Simulation summary

formula  symmetry  theory  result
Cd₆Hg₂Se₅Te₃  P3m1, No. 156  hybrid DFT (HSE06)  calculated Eg 0.32 eV
Ba₃CaHf₂O₈  P-3m1, No. 164  hybrid DFT (HSE06)  calculated Eg 5.24 eV
Ba₂Ca₂ZnCu  Amm2, No. 38  DFT (r2SCAN)  calculated Eg 0.00 eV
Ba₃SrTa₂O₉  P-3m1, No. 164  DFT (PBEsol)  heat of formation -3.10 eV per atom